Calculated properties

When an In atom (neighbours O at 2.02, 2.07, 2.14, 2.18 and 2.28 Å; nearest metal Zn at 3.03 Å; 2.74 Å from the defect) at an O vacancy holding one H (charge 0; as H on metal; the missing O was bonded to 2 In and 1 Ga; nearest metals Ga at 2.1 Å, Ga at 2.3 Å, In at 2.5 Å, In at 2.7 Å and In at 3.4 Å) in amorphous InGaZnO4 is calculated with DFT (r2SCAN) (remark: a learned potential made the glass; it may ionize in a larger cell; this form is never the stable one in HSE06), the site-projected s spin magnetisation (PAW sphere) is 0.007 electrons, the atomic p spin population (PAW sphere) is 0.003 electrons and the d contribution to the atomic spin moment inside the PAW sphere is 0.001 electrons.